Calculated properties

Within r2SCAN+rVV10, the reaction AlMe3 → AlMe2* + Me* (dissociative adsorption) on uncovered MgO(100) surface (1.41 nm² cell) is found to have a Bader atomic charge Q(Mg) of the reacting atom in the transition-state structure of 1.73 e, a Bader atomic charge Q(O) of the reacting atom in the transition-state structure of -1.77 e, a Bader atomic charge Q(Al) of the reacting atom in the transition-state structure of 2.42 e and a Bader atomic charge Q(C) of the reacting atom in the transition-state structure of -0.57 e.